DFT results

## ZrO2 in the tetragonal P42/nmc structure with Al replacing 12.5% of the cations, charge-balanced by vacancies on 3.12% of the O sites, on a (001) polar-phase template at +2% epitaxial strain, in its own energetically favored orientation, one Zr28Al4O62 quasirandom configuration
r²SCAN+rVV10 results
remark: the tetragonal cell is distorted, and is tetragonal only on average
CN_eff(Al): 4.2
average bond distance of Al to its bonded neighbors: 1.821 Å
CN_eff(Zr): 6.2
average bond distance of Zr to its bonded neighbors: 2.144 Å
CN_eff(O): 2.9
average bond distance of O to its bonded neighbors: 2.089 Å

## planar-constrained hexagonal h-AlN with 12.5% of the cations replaced by Mg and 12.5% by Ge, zero pressure, one Al36Mg6Ge6N48 SQS
r²SCAN+rVV10 results
CN_eff(Al): 4.5
average bond distance of Al to its bonded neighbors: 1.946 Å
CN_eff(Ge): 4.5
average bond distance of Ge to its bonded neighbors: 1.926 Å
CN_eff(Mg): 4.8
average bond distance of Mg to its bonded neighbors: 2.072 Å

## Zr-doped layered hexagonal AlN with charge-compensating cation vacancies (Zr on 6.25%, vacancies on 2.08% of cation sites), layers held flat, film constrained in plane to the (0001) net of the wurtzite phase, equibiaxial strain +3%, alloy modeled by one Al44Zr3N48 SQS
r²SCAN+rVV10 results
CN_eff(Al): 4.2
average bond distance of Al to its bonded neighbors: 1.905 Å
CN_eff(Zr): 4.6
average bond distance of Zr to its bonded neighbors: 2.065 Å
CN_eff(N): 4.1
average bond distance of N to its bonded neighbors: 1.913 Å